CaF2-type nickel disilicide, Mn_Si defect, on 1 of 16 sublattice sites
functional: BLYP
electronic density of states near the Fermi level (within about 0.4 eV): 0.303 states/eV per atom
spin polarization near the Fermi level: -1.97 %
total spin magnetic moment of the cell: 3.855 μB
maximum spin magnetic moment on a single atom: 3.235 μB

Ta2W2Mo3P7 (space group #156)
functional: vdW-DF
remark: doubtful
electronic density of states near the Fermi level (within about 0.4 eV): 0.365 states/eV per atom

Cr3WMo2C6 (space group #156)
functional: DFT (PBEsol)
electronic density of states near the Fermi level (within about 0.4 eV): 0.297 states/eV per atom

HfAg4Au4 (space group Cm)
functional: r2SCAN meta-GGA
electronic density of states near the Fermi level (within about 0.4 eV): 0.447 states/eV per atom
HfAu8–HfAg8 mixing energy (I4/mmm endmembers as reference): -68.83 meV per atom